Calculated properties

Q: What does BEEF-vdW give for a (0 1 0)-oriented surface of La2Fe2Al2C in No. 12 (8.4 Å film) (remark: doubtful: it includes the strain energy of another functional's geometry)?
A: The surface energy is 1.6 J/m².

Q: What does MACE-MPA-0 (machine-learned potential) give for Zr8Cu2FeNi in P422?
A: The Voigt–Reuss–Hill shear modulus is 23.39 GPa, the Young's modulus (Voigt–Reuss–Hill average) is 65.44 GPa, the highest Gamma-point phonon wavenumber of the calculated cell is 210.8 1/cm, the formation energy referenced to the I422 phases of Zr4CuNi and Zr4CuFe is -4.453 meV/atom, the ν_VRH is 0.399 and the polycrystalline longitudinal elastic wave velocity vl is 4.430 km/s.

Task: estimate the DFT (PBEsol) result for SrPbBaBN3 in No. 139.
Answer: strong-absorption edge at α = 10 × 10⁴ cm⁻¹ 1.532 eV, reflectivity R(λ = 589 nm) 24.05 %, RI at 589 nm 2.653, optical extinction coefficient at a wavelength of 589 nm 0.793, RI at 193 nm 1.844 and optical extinction coefficient at a wavelength of 193 nm 1.295

Task: estimate the r2SCAN+SOC result for Sc4As2SeS in No. 10.
Answer: N(E) within ~0.4 eV of EF 0.389 states/eV per atom

Task: estimate the PET-MAD-S 1.6 (machine-learned potential) result for a (11-20)-oriented surface of Mo2CSi in No. 187 (5.9 Å film).
Answer: surface energy 2.7 J/m²

Task: estimate the r2SCAN+rVV10 result for a neutral Pd vacancy (next to 4 Ge, 4 Ni, 4 Pd and 1 Si) in Pd2Ni2GeSi in P4mm (24-atom cell).
Answer: N(E) within ~0.4 eV of EF 0.246 states/eV per atom

Q: What does vdW-DF-cx give for a (10-10)-oriented surface of MgAu4CuAl2 in No. 166 (5.1 Å film)?
A: The computed Eg is 0.0 eV.

Q: What does DFT (PBEsol) give for a (0 0 1)-oriented surface of Ti2Fe in No. 139 (9.4 Å film)?
A: The N(E) within ~0.2 eV of EF is 1.163 states/eV per atom, the spin polarization around the Fermi energy is -11.94 % and the highest spin moment of any atom is 0.414 μ_B.